| compound | space group | system | functional | remark | result |
|---|---|---|---|---|---|
| Zn2GeTe4 | I-42m | uniaxially strained by +1.5% along [100] | GGA-PBEsol | - | energy relative to the unstrained structure 0.670 meV per atom; longitudinal stress in uniaxial tension (+) or compression (−) 0.485 GPa |
| Y2Cu2GeSn | P-6m2 | - | LDA | - | volume per atom 19.2 A^3/atom |
| Hg2CdSeTe2 | Cm | - | GGA-PBEsol | - | E_f -0.25 eV per atom |
| Sr2HgO2Br2 | C2/m | - | LDA | - | volume per atom 22.1 A^3/atom |
| SrHfSb | I4/mmm | - | MACE-MPA-0 (machine-learned potential) | - | lowest zone-centre optic mode frequency (negative when imaginary) 73.62 cm-1 |
| Rb4HClBr2 | P2/m | -1% uniaxial strain along [001] | DD-r2SCANH | - | calculated bandgap energy 6.46 eV |
| NaFeTiS4 | Cm | at a pressure of 2.5 GPa | r²SCAN | doubtful: the cell isn't fully relaxed | volume per atom 18.3 A^3/atom |
| Ga4AsPSb2 | I-4 | - | LDA | - | E_f -0.23 eV per atom |